Computed values

Compound; Symmetry; Case; Method; Remark; Result
wurtzite-structure GaN containing 25 at.% calcium and 12.5 at.% niobium relative to total cations; -; stress-free, one quasi-random Ga30Ca12Nb6N48 cell, uniform polarization reversal through the layered hexagonal structure; GGA-PBEsol; "the same calculation in r2SCAN+rVV10 missed its lab check; real films switch at far lower fields"; "intrinsic coercive field from the path's steepest slope (forward) 19.4 MV/cm; intrinsic coercive field from the path's steepest slope (backward) 19.9 MV/cm"
amorphous In-Zn oxide (In:Zn = 1:5); -; "In atom (bonded to 5 O; 2.79 Å from the defect) at interstitial H (charge -1; as H on metal; nearest metals In at 1.8 Å, Zn at 2.7 Å, In at 2.8 Å, Zn at 2.9 Å and Zn at 2.9 Å)"; r2SCAN meta-GGA; "such values missed their lab check, which had only other elements; a learned potential made the glass; usually not the lowest form at this charge; includes a lasting rearrangement of the glass"; "quadrupole coupling C_Q of ¹¹⁵In -157 MHz; field-gradient asymmetry η 0.42"
elementary step Ta(CH3)3Cl2* → Ta(CH2)(CH3)2Cl2* + H* on the Al termination of Al3Ta(110) at 7.2 nm⁻² Cl precoverage; -; 1.4 nm² cell; rev-vdW-DF2; "the layer has a lower arrangement that the search missed; the surface itself rearranges; counts from the reactant's rearranged layer; may include a further rebuilding of the surface; a lower path may have been missed"; "C-H distance in the transition state (breaking bond) 1.97 Å; magnitude of the transition state's imaginary frequency (rigid slab) 631 cm-1; net Bader charge on the adsorbate in the transition state -0.87 e; zero-point correction to the forward barrier -0.22 eV"
(2×1)-reconstructed Ge(100) surface with each dimer atom capped by a single H; -; band of the symmetric C-H stretch of CH3 bonded to Si (3 modes per cell) at the reacting site after the step Ge-H* + SiMe3(NMe2) → Ge-SiMe3* + HNMe2, 1.3 nm² cell; GGA-PBEsol; "not checked against measurements; the product may have lower forms"; infrared intensity (per cell, field normal to the surface) 6.2 km/mol
hexagonal SiC; P63mc; Sc_Si at a 90° Si-core Shockley partial on the (0001) basal plane, 4H polytype, Burgers vector 1/3⟨1-100⟩, line along ⟨11-20⟩, glide plane (0001), core structure: glide set, with the double-period reconstruction, one defect per 12.3 Å of line; r2SCAN meta-GGA; this method missed its lab check in Si; "binding energy to the dislocation (positive if they attract, Fermi level 0.48 eV above the valence band) 2.83 eV; binding energy to the dislocation (positive if they attract, Fermi level 2.4 eV above the valence band) 1.48 eV"
bare Co(0001) surface; -; ordered monolayer of the carboxylic acid C11H5F17O2 (R-COOH → RCOO* + ½ H2, R = 1H,1H,2H,2H-perfluorodecyl), 2.72 molecules per nm², 1 per cell; optB88-vdW on rev-vdW-DF2 geometries; "not checked against measurements; uncertain by about 0.2 μB"; change in the ferromagnetic slab's spin moment on coating -0.1 μB per molecule
beta-Ga2O3; -; Be–Ti complex (Be_Ga–Ti_Ga), charge +1, spin 1/2, on the Ga site with 4 O at a mean 1.84 Å and the Ga site with 6 O at a mean 2.00 Å, about Cs symmetry, nucleus: Ga with 6 O at 1.94 to 2.10 Å, 4.18 Å from the atom with the most spin, mean of 2 alike; r2SCAN on HSE06 geometries; -; "quadrupole coupling eQVzz/h of ⁶⁹Ga 8.69 MHz; net spin on the atom (in its Voronoi cell) 0.000 electrons"
H-terminated Si0.5Ge0.5(100)-(2×1) with one H per dimer atom; -; "etch step H(g) → H (on the site's neighbour Ge), with the surface's Ge-Ge parted (the first reaction of H• near the Ge-Ge back bond of (*Ge)(*Si)GeH2; once the site has reacted with 1 H2), near the site: one Ge that starts bonded to Si at 2.39, Ge at 2.43, Ge at 2.44 and Ge at 2.45 Å, 1.22 nm² cell"; RPBE//r2SCAN+rVV10; "not checked against measurements; one random arrangement of the alloy"; reaction energy (from the separated reactants to the product) -0.81 eV
monoclinic ZrO2; P21/c; Y–H complex (Y_Zr–H_i), charge +1, spin 1/2, about C1 symmetry, nucleus: Zr with 7 O at 2.08 to 2.19 Å, 2.08 Å from the atom with the most spin; HSE06 hybrid DFT; "a lower, rearranged state exists; the isotropic part is numerically unsure by about 3 MHz; the isotropic part lacks core polarization"; "principal ⁹¹Zr hyperfine value (smallest in size) 11.0 MHz; principal ⁹¹Zr hyperfine value (middle in size) 12.8 MHz; principal ⁹¹Zr hyperfine value (largest in size) 14.0 MHz"
gaseous Cr(tBu-dad)2; -; from the crystal with space group P-1, 4 formula units per primitive cell; rev-vdW-DF2; -; "dipole moment 1.66 D; mean Cr-N bond length 1.911 Å; mean Cr-C bond length 2.346 Å"
CaF2(111) facet; -; reaction Ca* + pyridine(g) → Ca(py)* (py = pyridine) at a top Ca atom (originally bonded to 7 F), 1.52 nm² cell; rev-vdW-DF2//r2SCAN+rVV10; not checked against measurements; reaction energy of the ligand's uptake -0.61 eV
bare Al(111) surface; -; ordered monolayer of the thiol C2H6S (R-SH → RS* + ½ H2, R = ethyl); rev-vdW-DF2; "not checked against measurements; a thicker slab binds a little more weakly; a small difference, which magnifies errors"; "reaction energy per added molecule (on going from 3.63 to 4.15 per nm², negative if favourable) -1.0 eV; reaction energy per added molecule (on going from 4.15 to 4.84 per nm², negative if favourable) -1.3 eV"